- Sc$_2$SbS in R3m: r2SCAN formation energy -1.5 eV atom⁻¹
- La$_2$Ir$_4$Ge$_3$As in P-4m2: r2SCAN formation energy -0.9 eV atom⁻¹
- Ti$_2$PdCu in I4/mmm: r2SCAN formation energy -0.3 eV atom⁻¹
- V4O5F7 in P1: r2SCAN+U formation energy -2.8 eV atom⁻¹
- CoAgZn$_6$ in P-6m2: r2SCAN formation energy 0.0 eV atom⁻¹
- ZrCuGa in Imm2: r2SCAN formation energy -0.5 eV atom⁻¹
- BaAg2GeSe3S in Cm: r2SCAN+rVV10 formation energy -0.9 eV atom⁻¹
- MgHfCo$_2$ in Fm-3m: r2SCAN formation energy -0.1 eV atom⁻¹
- CsCrGe$_2$Cl$_8$ in P-3: r2SCAN+U+rVV10 formation energy -1.3 eV atom⁻¹
- YSb$_5$O$_{12}$ in R-3m: r2SCAN formation energy -1.8 eV atom⁻¹
- LiTlSeO$_4$ in P6$_3$: r2SCAN formation energy -1.2 eV atom⁻¹
- Pd$_5$Pt$_6$Al in Cmmm: r2SCAN formation energy -0.3 eV atom⁻¹
- SrScPt$_2$Ga in I-4m2: r2SCAN formation energy -1.0 eV atom⁻¹
- ScPt$_2$Sn in Pmmn: r2SCAN formation energy -1.0 eV atom⁻¹
- PbPu$_2$O$_6$ in C2/m: r2SCAN formation energy -2.6 eV atom⁻¹
- BaSr$_2$UO$_6$ in Pc: r2SCAN formation energy -3.3 eV atom⁻¹